Computed values

[r2SCAN+rVV10] triclinic Pt4SSe5Te2 in P1, neutral Se(i) center, 24-atom cell, from the pure elements: E_f = 1.92 eV
[HSE06 hybrid DFT] rhombohedral lanthanum nickel titanium oxide (La2NiTiO6) in R-3, neutral Li(i) center, 30-atom cell, from the pure elements (remark: not the ground state; doubtful: it includes the strain energy of another functional's geometry): E_f = 2.42 eV